{"formula": "monoclinic C9H10BF3N3P", "sg": "P2_1", "xc": "r²SCAN+rVV10", "energy above the convex hull [meV atom⁻¹]": 285, "cohesive energy E_c [eV atom⁻¹]": 4.85, "D_calc [g/cm^3]": 1.58}
{"formula": "orthorhombic MnSr2BaS4", "sg": "Cmcm", "xc": "r²SCAN+rVV10", "average volume of barium atoms by Bader partitioning [Å³]": 28.0, "average volume of strontium atoms by Bader partitioning [Å³]": 18.4, "average volume of manganese atoms by Bader partitioning [Å³]": 13.6, "average volume of sulfur atoms by Bader partitioning [Å³]": 33.8}
{"formula": "orthorhombic MoBa2O4", "sg": "Immm", "xc": "r²SCAN+U", "intraband plasma frequency [eV]": 2.16, "root-mean-square Fermi velocity [×10⁵ m/s]": 5.09, "ρ_0 × λ [×10⁻¹⁶ Ω m²]": 53.8, "minimum unscreened plasma frequency [eV]": 0.18, "Drude plasma energy (maximum over directions) [eV]": 3.73, "resistivity–mean free path product along the best axis [×10⁻¹⁶ Ω m²]": 18.0}
{"formula": "tetragonal Pt5FeSb", "sg": "P4/mmm", "xc": "r²SCAN", "total DOS at the Fermi energy calculated with SOC [per eV per atom]": 0.32}